Computed values

crystal	space group	case	functional	remark	surface energy per unit area [J/m2]
(001)-oriented Ti₂IrRh surface	Cmcm	8.5 Å slab	PBEsol	-	2.37
(110)-oriented Sr₄Mg₅La surface	P4/mmm	11.5 Å slab	vdW-DF	doubtful: it includes the strain energy of another functional's geometry	0.69